Computed values

Q: What does rev-vdW-DF2 give for an adlayer of atomic Ti on Si/Ti-terminated C54-TiSi2(131) (axes a < b < c) (in-plane cell area 1.11 nm²) (remark: not checked against measurements; the program warned about an electronic state)?
A: The integral formation energy per adsorbate at 16.3 nm⁻², Ti(s) reference is 0.08 eV.

Q: What does transition-state theory on ωB97M-V//r2SCAN+rVV10 give for the etch step (*Si)GeF3 + HF(g) + H2O(g) → *SiH + GeF4(g) + H2O(g) (HF breaking the last Ge-Si back bond, with H2O as the proton's relay) on Si(111) with every top Si atom bearing a single H (surface area of 1.15 nm² per cell) (remark: r2SCAN+rVV10 missed its lab check on barriers)?
A: The log10 of the kinetic constant in s⁻¹ for the adsorbed molecule passing over the barrier at 25 °C is -24.2, the log10 of the kinetic constant in s⁻¹ for the adsorbed molecule passing over the barrier at 250 °C is -9.1 and the log10 of the kinetic constant in s⁻¹ for the adsorbed molecule passing over the barrier at 600 °C is -1.0.

Q: What does ωB97M-V/SMD//B3LYP-D4 with 12 explicit outer waters give for [Sn(NO3)(H2O)3]⁺ dissolved in water (seesaw, singlet, ligand bound by 1 O; ligand, in any protonation state: nitrate)?
A: The net intrinsic atomic orbital charge of the outer-sphere water molecules is 0.37 e.

Task: estimate the RPBE//rev-vdW-DF2 result for the reaction Ni(CH2CHCH2)(Cp)* → Ni(Cp)* + CH2CHCH2* on Al/Ni-terminated NiAl(110) (remark: DFT didn't follow the whole path).
Answer: ETS − E(gas-phase reactant) 1.99 eV